DFT results

[r2SCAN+rVV10] Eu-doped monoclinic Hf0.5Zr0.5O2 (P21/c) with Eu on 18.8% of cation sites and charge-compensating vacancies on 4.69% of O sites, zero stress, one Hf13Zr13Eu6O61 special quasirandom structure (SQS): effective coordination number of O = 3.3, average bond length of O = 2.149 Å
[r2SCAN+rVV10] tetragonal (P42/nmc) HfO2 with Y on 9.38% of the cation sites and P on 9.38% of the cation sites, stress-free, one quasi-random Hf26Y3P3O64 cell (remark: the tetragonal cell is distorted, and is tetragonal only on average): effective coordination number of O = 2.8, average bond length of O = 2.013 Å
[r2SCAN+rVV10] wz-Al0.75Sc0.25N with O impurities on 6.25% of anion lattice sites, compensated by vacancies on 2.08% of cation lattice sites, (0001) film, equibiaxial strain +1%, one SQS realization, cell contents Al35Sc12N45O3: effective coordination number of O = 2.7, average bond length of O = 1.877 Å
[r2SCAN+rVV10] tetragonal (P42/nmc) ZrO2 with La on 6.25% of the cation sites, Ga on 6.25% of the cation sites and compensating vacancies on 3.12% of the O sites, stress-free, one quasi-random Zr28La2Ga2O62 cell: effective coordination number of O = 3.2, average bond length of O = 2.137 Å